r²SCAN+U gives rhombohedral La₂CoAlO₆ (R3̄, No. 148) a maximum polar LO phonon wavenumber of 719 cm-1.

r²SCAN+U and HSE06 gives Y5Mo2O12 (Pmn21) a maximum polar LO phonon wavenumber of 796 cm-1.

DFT-r2SCAN gives orthorhombic LaHfO₂N (I2₁2₁2₁, No. 24) a maximum polar LO phonon wavenumber of 859 cm-1.

DFT-r2SCAN predicts that rhombohedral Ag₃Bi₃SnS₈ (R3̄m, No. 166) has a maximum polar LO phonon wavenumber of 268 cm-1.